1. Al₅La₃O₁₂ garnet: r2SCAN meta-GGA lattice thermal conductivity in its best direction at 300 K by the Boltzmann equation in r2SCAN 7.52 W/(m K)
2. ZnMoN2 (P63/mmc): r2SCAN meta-GGA lattice thermal conductivity in its best direction at 300 K by the Boltzmann equation in r2SCAN 18.31 W/(m K), share of the lattice thermal conductivity in r2SCAN at 300 K that is left in grains of 50 nm 73 %